First-principles data

With DD-PBE0 on HSE06 geometries, we obtain for a Pb_Si center in β-silicon nitride (charge -1, spin 1/2, about Cs symmetry, nucleus: Pb with 4 N at 2.12 to 2.15 Å, part of the defect and with the most spin) (remark: this charge is never the stable one; the isotropic part lacks core polarization) an isotropic hyperfine splitting constant of ²⁰⁷Pb of 33812 MHz and a b for ²⁰⁷Pb (A∥ = a + 2b) of -32.4 MHz.